DFT results

Formula, Space group, Case, Theory, Remark, Isotropic component of the germanium-73 hyperfine tensor [MHz], b(⁷³Ge) (hyperfine tensor with A∥ = a + 2b) [MHz]
zinc-blende SiGe, F-43m, "interstitial H, an ordered alloy, charge 0, spin 1/2, about C3v symmetry, nucleus: Ge with 4 Si at 2.40 to 2.42 Å, 4.0 Å from the atom with the most spin, mean of 3 alike", DD-PBE0 on HSE06 geometries, this charge is never the stable one; probably depends on the cell's size; sensitive to the k-mesh; the isotropic part lacks core polarization, -1.64, -1.38